Simulation summary

We ran HSE06 on Pd_Al in alpha-aluminium oxide (-1 charge state, S = 1, near-C3 symmetry) and found that its sum of Al atomic spin populations is 0.00 electrons, its sum of O atomic spin populations is 0.61 electrons and its sum of Pd atomic spin populations is 1.39 electrons. When vanadium (V, which isn't a vacancy) on Hf's site in HfSiO4 in I41/amd (net spin 2 μB at charge -1 and 3 μB at charge -2) is calculated with HISS, the generalised configuration coordinate offset ΔQ between the -1 and -2 charge states is 2.38 amu^½ Å and the maximum atomic displacement between charge states -1 and -2 is 0.27 Å. We ran r²SCAN on an As dangling bond (backed by one Al, one Ga and one In) with added Br near the interface of Al2O3 on As-terminated In0.5Ga0.5As(001) (0.8 Å from interface 2 on the In0.5Ga0.5As side, bottom As-terminated In0.5Ga0.5As(001) surface in contact with Al2O3) (remark: one site in one model; the defect moves or rebonds away from this site; the site was built around H, so may be tight; a lower structure may be missing; the passivant doesn't stay bonded at the defect; includes a wider rearrangement of the stack; not checked against measurements) and found that its final-minus-initial energy of the passivation reaction, exchanging atoms with molecular Br2, at E_F = E_v + E_g/2 of In0.5Ga0.5As is -1.03 eV and its passivation energy ΔE_pass with HBr as precursor and 1/2 H2 as by-product (negative = exothermic), E_F at midgap of In0.5Ga0.5As is -0.49 eV. When a free-standing (101) nanofilm (thickness 3.09 nm) of Al3Os2 in I4/mmm, no. 139 (51-layer slab, Al-terminated on both sides, outermost Al–Al interlayer spacing 0.59 Å before relaxation, transport along [010] at 300 K) is calculated with PBEsol on rescaled r2SCAN geometries (remark: not checked against measurements; functionals differ widely on its moments), the ballistic-limit G/W is 20.9 G₀/nm, the ballistic conductance per unit cross-sectional area is 0.523 ×10¹⁵ S/m², the ballistic conductance per unit area relative to bulk is 0.938 and the conductivity normalised by its bulk value at the same constant τ is 0.732. When the aqueous cleavage of the Si-N bond of Si(NH2)3-NH2 (a cluster model of silicon nitride) by HF with H3PO4 (3 further explicit waters, etchant at 1 mol/L, its parts already together, associative path) is calculated with ωB97M-V/SMD//B3LYP-D4 (remark: this method missed its lab check; another of the molecules may react from a side branch more easily; ωB97M-V's Si-N barriers are far below those from measured etch rates), the effective activation Gibbs energy at 25 °C (maximum rise above the lowest preceding minimum, reactants and off-path minima included) is 40.2 kJ mol⁻¹ and the log10(k_Eyring/s⁻¹) per bond at 25 °C with 1 mol/L pre-associated etchant is 5.8. When the reaction O-AlMeCl* + H2O2 → O-AlCl(OOH)* + CH4 (co-reactant's ligand exchange; following O-H* + AlMe2Cl → O-AlMeCl* + CH4; the grafted Al is bonded to one O and one OH of the surface) on α-cristobalite SiO2(101) with 4.9 single silanols per nm² (1.63 nm² cell) is calculated with transition-state theory on HSE06-D3(BJ)//r2SCAN+rVV10 (remark: r2SCAN+rVV10 missed its lab check on barriers), the log10 of the reaction rate per free site (s⁻¹) from the gas phase at 1 Torr and 100 °C is -2.2, the log10 of the reaction rate per free site (s⁻¹) from the gas phase at 1 Torr and 200 °C is -1.6, the log10 of the reaction rate per free site (s⁻¹) from the gas phase at 1 Torr and 300 °C is -1.2, the log10 of the reaction rate per free site (s⁻¹) from the gas phase at 1 Torr and 400 °C is -0.9, the common logarithm of the rate coefficient in s⁻¹ for reaction from the adsorbed state at T = 100 °C is -1.2 and the common logarithm of the rate coefficient in s⁻¹ for reaction from the adsorbed state at T = 200 °C is 1.6. We ran r2SCAN+rVV10 on a 3-atom titanium nucleus on the surface of monolayer WS2 (lowest-energy isomer identified, without surface reaction) (remark: this method missed its lab check; the intact adatom is only metastable; rests on an intact structure that is metastable against reacting with the surface) and found that its island binding energy per atom with respect to well-separated adatoms (> 0 if bound) is 1.28 eV and its ΔE for detaching one adatom to infinite separation on the surface is 2.71 eV. We ran r2SCAN+rVV10 on initially bare monoclinic WO3(001), after replacing 2.8 O per nm² by S (1.08 nm² cell) (remark: from a provisional projection) and found that its average W-O back-bond ICOHP before surface modification (bonds that stay intact, surface W that receives 1 added S) is -5.45 eV and its mean ICOHP per intact W–O back bond in the modified surface, surface W carrying 1 added S is -5.47 eV. We ran LAK ΔSCF on r2SCAN geometries on an O atom (bonded to 3 Hf at 1.95 to 2.21 Å; 3.3 Å from the defect's centre; 4.3 Å into the amorphous HfO2 from the electrode's outer plane) at Cl on O's site (2.4 Å into the amorphous HfO2 from the electrode's outer plane) in a stack of amorphous HfO2 and amorphous SiO2 between TiN(001) electrodes with 1.7 more O per nm² (remark: atoms' shifts narrowly missed their lab check; one small model of the interface; the stack has a lower, rebuilt form; includes a wider rearrangement of the stack) and found that its O 1s CLS vs. the same atom with the defect absent is 0.67 eV. We ran TASK on r2SCAN geometries on gallium-doped diamond (Fd-3m, 1.56% of C sites substituted, 2.8×10²¹ cm⁻³) (periodically repeated neutral dopants, lattice constants fixed at the undoped r2SCAN values, no SOC) (remark: not checked against measurements; its carriers are neither clearly free nor bound; the valence band edge is ill-defined) and found that its doping-induced shift of the lowest sublevel of the split valence band edge is -1.171 eV, its spectral weight w of the lowest-lying state split from the VB edge is 29 %, its doping-induced shift of the second-lowest VBM-derived level is 0.657 eV and its share of the valence-band-edge spectral weight in the second-lowest split level is 67 %. When a Ga atom (bonded to 1 H at 1.58 Å and 3 O at 1.88 to 1.93 Å; bonded to the added H; 0.2 Å into the β-Ga2O3 from the interface) at interstitial H (charge -1; 1.1 Å into the amorphous Al2O3 from the interface) in a stack of amorphous Al2O3 on β-Ga2O3(-201) is calculated with HSE06 ΔSCF (remark: atoms' shifts narrowly missed their lab check; one small model of the interface; the glass has partly ordered), the Ga 2p CLS vs. the same atom with the defect absent is -1.29 eV. We ran TASK on r2SCAN geometries on Zn-doped SiGe (F-43m, 6.25% of Si sites substituted, 1.5×10²¹ cm⁻³) (chemically ordered alloy, periodic neutral impurities, r2SCAN lattice of the undoped host, spin-orbit coupling neglected) (remark: not checked against measurements) and found that its host-core-aligned shift of the valence band maximum (VBM) with doping is 0.427 eV, its spectral weight retained by the valence band edge is 83 %, its fraction of the valence band edge state on zinc is 7.3 %, its conduction-band shift ΔE_c relative to the undoped crystal, aligned at the host cores is 0.179 eV, its Bloch spectral weight of the CB edge is 96 % and its atom-projected weight of Zn at the conduction band edge E_C is 1.7 %. When the pre-reactive complex of the gas-phase protonolysis reaction Ta(N(CH3)2)5 + HCOOH -> Ta(N(CH3)2)4(HCOO) + HN(CH3)2 (spin singlet) is calculated with ωB97X-D3(BJ), the H-N internuclear distance for the bond formed in going from reactants to products is 1.63 Å and the H–N Mayer BO (bond made in the reaction) is 0.18. We ran TASK on a near-interfacial H_i defect in a heterostructure of HfO2/SiO2 on Si0.75Ge0.25(001) epitaxially strained to Si (0.0 Å into the Si0.75Ge0.25 from interface 1, the upper (001) face of Si0.75Ge0.25 against SiO2, bonded to 1 Ge + 1 Si at charge +1, bonded to 1 Si at charge -1) (remark: one site in one model; the same calculation in HSE06 missed its lab check) and found that its E_t − E_v (+1/0), Si0.75Ge0.25 is 0.34 eV and its E_t − E_v (0/-1), Si0.75Ge0.25 is 0.41 eV. We ran r2SCAN ΔSCF on Ga on As's site next to Mg on Ga's site in zinc-blende GaAs in F-43m (charge +3, atom: Ga with 3 As at 2.40 to 2.49 Å and 1 Mg at 2.77 Å, 2.7 Å from the defect) (remark: such values missed their lab check, which had only other elements; one k-point can split like atoms by about 0.3 eV; less sure, as charge may have moved towards the hole) and found that its Ga 2p XPS chemical shift relative to the defect-free host is 0.58 eV and its final-state contribution to the Ga 2p core-level shift relative to the perfect crystal is -0.32 eV. When Zr on In's site next to interstitial O in bixbyite In2O3 in Ia-3 (charge 0, spin 1/2, on the In site with 6 O at a mean 2.19 Å, about C1 symmetry, nucleus: Zr with 7 O at 2.01 to 2.23 Å, part of the defect, 2.01 Å from the atom with the most spin) is calculated with HSE06 (remark: this charge is never the stable one; the isotropic part lacks core polarization), the axial hyperfine parameter b of ⁹¹Zr (defined by A∥ = a + 2b) is 0.56 MHz. When an O atom (bonded to 2 In and 2 Ga; to 2 In and 1 Ga without the defect; 2.64 Å from the defect) at an O vacancy holding two H (charge +2; as one H on metal and a hydroxyl; the missing O was bonded to 3 Ga; nearest metals Ga at 2.0 Å, Ga at 2.1 Å, Ga at 2.3 Å, Ga at 2.8 Å and Ga at 3.1 Å) in non-crystalline In-Ga oxide of metal composition In:Ga = 1:2 is calculated with r²SCAN (remark: not checked against measurements; a learned potential made the glass; without the cell's charged background, about 0.2 eV higher per unit of positive charge; with the core hole its sign may differ), the initial-state chemical shift of the O 1s binding energy from its mean in the defect-free film is 0.48 eV and the O 1s binding energy shift in the initial-state approximation, relative to the same atom without the defect is 0.49 eV. We ran HSE06 on r2SCAN geometries on an O atom (bonded to 1 In and 2 Zn; 2.81 Å from the defect) at an O vacancy (charge 0; the missing O was bonded to 1 In and 3 Zn; nearest metals Zn at 1.7 Å, Zn at 1.7 Å, Zn at 1.7 Å, In at 2.5 Å and In at 3.4 Å) in non-crystalline In-Zn oxide of metal composition In:Zn = 1:5 (remark: such values missed their lab check; a learned potential made the glass) and found that its ¹⁷O C_Q is 3.67 MHz. We ran HSE06 on a nearest-neighbor Pt_Si–Ge_Si pair in diamond cubic elemental silicon in Fd-3m, no. 227 (μ_tot(q = +1) = 1 μB, μ_tot(q = 0) = 0 μB) (remark: the spin is unsure; the pair isn't bound at some charges) and found that its generalised configuration coordinate offset ΔQ between the +1 and 0 charge states is 3.22 amu^½ Å and its maximum atomic displacement between charge states +1 and 0 is 0.21 Å. When HCOO adsorbed on Ru(10-15) precovered with 1.2 dmpd per nm² (1.69 nm² cell, dmpd: 2,4-dimethylpentadienyl) is calculated with r2SCAN+rVV10//rev-vdW-DF2 (remark: the same calculation in rev-vdW-DF2 missed its lab check on clean surfaces; the clean surface's cell may differ in width), the adsorption energy relative to that on the clean surface (positive = destabilized) is 0.14 eV. We ran binary-encounter-Bethe (BEB) theory on Hartree-Fock orbitals with an ωB97M-V threshold on gaseous ZnMe2(PH3) (name: dimethyl(phosphine)zinc) (remark: this method missed its lab check) and found that its peak total electron-impact ionisation cross-section is 13.9 Å². When a Hf atom (bonded to 6 O at 2.07 to 2.37 Å; 2.5 Å from the defect's centre; 3.5 Å into the amorphous HfO2 from the interface) at an O vacancy (charge -2; spin moment 2 μB; 5.1 Å into the amorphous HfO2 from the interface) in a stack of amorphous HfO2 on an amorphous Al2O3 substrate is calculated with HSE06 ΔSCF (remark: atoms' shifts narrowly missed their lab check; one small model of the interface; the mean of any spin-split line; includes a wider rearrangement of the stack; the frozen core made Hf's shifts 21% too large in test molecules), the Hf 4f CLS vs. the same atom with the defect absent is -2.19 eV. When a Ga atom (bonded to 4 O; 3.21 Å from the defect) at an O vacancy with one H 3.6 Å away (charge -1; as H on metal; the missing O was bonded to 2 In and 1 Ga; the metals nearest to the vacant site are Zn at 1.5 Å, In at 1.9 Å, Zn at 2.1 Å, Zn at 2.6 Å and Ga at 3.0 Å) in melt-quenched amorphous InGaZnO4 (quench rate 270 K/ps) is calculated with LAK on r2SCAN geometries (remark: such values missed their lab check; a learned potential made the glass; metals trap two of the electrons, and in HSE06 such forms are almost never as stable as charge +1; includes a lasting rearrangement of the glass), the C_Q(⁷¹Ga) is 20.6 MHz. When the reaction Al(N(CH3)2)2(iPr-amd)* → Al(N(CH3)2)2* + iPr-amd* on Al-terminated Ni2Al3(10-11) (iPr-amd: N,N'-diisopropylacetamidinate) is calculated with harmonic transition-state theory on rev-vdW-DF2 (remark: this method missed its lab check on barriers), the log10(k_1/s⁻¹), forward step, T = 200 °C is -0.4, the log10(k_1/s⁻¹), forward step, T = 300 °C is 1.9, the log10(k_1/s⁻¹), forward step, T = 400 °C is 3.5, the 300 °C reverse rate constant per site at unit coverages, log10(k/s⁻¹) is -5.8 and the log10 of the fraction of gas-phase collisions with the surface that lead to reaction at 300 °C is -0.1.